Simulation summary

tetragonal Gd2ZrPt5Se (I4/mmm) was studied in DFT (r2SCAN), where its cell volume per atom equals 19.5 Å³ per atom. Within DFT (r2SCAN), rhombohedral Na3Lu4Ti2O8 (R-3m) is found to have a cell volume per atom of 12.9 Å³ per atom. monoclinic Li9MoTc7O32 (Cm) was studied in DFT (r2SCAN), where its cell volume per atom equals 13.1 Å³ per atom. Within HSEsol, rhombohedral Tl3SbS3 (R3m) is found to have a cell volume per atom of 27.4 Å³ per atom.